Compound & Space group & System & Method & Remark & Direction-averaged hole mass mh (harmonic mean) [m_e] \\
\hline
Sr2HfTiO6 & I4/m & uniaxial strain ∥ [110]: +1% & GGA-PBE & doubtful & 1.865 \\
GeBiSbTe4 & R-3m & uniaxially strained by +2% along [1-100], zero transverse strain & LDA & - & 0.088 \\